DFT results

Compound & Space group & Case & Method & Remark & Result \\
\hline
an antiparallel bilayer of MoSe2 on WSe2 in AbA CbC stacking & - & sites lettered from the bottom, anions in capitals, strained to a common lattice, doped by two symmetric gates, carriers at 300 K, atoms held fixed & rev-vdW-DF2 & not checked against measurements & electronic free energy relative to AbA BaB stacking with 3×10¹³ holes per cm² 25.59 meV per unit cell; electronic free energy relative to AbA BaB stacking with 1×10¹³ holes per cm² 25.23 meV per unit cell; electronic free energy relative to AbA BaB stacking with 0.3×10¹³ holes per cm² 25.06 meV per unit cell; electronic free energy relative to AbA BaB stacking with no carriers 24.98 meV per unit cell; electronic free energy relative to AbA BaB stacking with 0.3×10¹³ electrons per cm² 25.09 meV per unit cell; electronic free energy relative to AbA BaB stacking with 1×10¹³ electrons per cm² 25.34 meV per unit cell \\
polar orthorhombic HfO$_2$ with Ce substituting for 6.25% of the cations & - & (111) epitaxial film, biaxial strain of +2%, alloy modelled by one Hf$_{30}$Ce$_2$O$_{64}$ SQS, spatially uniform switching via a tetragonal structure & DFT (r2SCAN) & the same calculation in r2SCAN+rVV10 missed its lab check; real films switch at far lower fields & intrinsic coercive field from the path's steepest slope (forward) 12.5 MV/cm; intrinsic coercive field from the path's steepest slope (backward) 12.6 MV/cm \\
monoclinic ZrO$_2$($\bar{1}$11), hydroxylated (4.5 bridging OH per nm²) & - & reaction O-H* + HfCp2Cl2 → O-Hf(C5H5)Cl2* + CpH (HfCp2Cl2 = dichlorobis(cyclopentadienyl)hafnium), 1.33 nm² supercell & r2SCAN+rVV10 & this method missed its lab check on barriers; a higher saddle may lie on the way; a lower path may exist; includes a rearrangement of the surface; other bonds change too & activation barrier (from the adsorbed state) 1.14 eV \\
zinc-blende AlP & F-43m & interstitial Cu & DD-RSH-CAM & - & distance from the Cu atom to its nearest neighbour, P (charge +1) 2.38 Å \\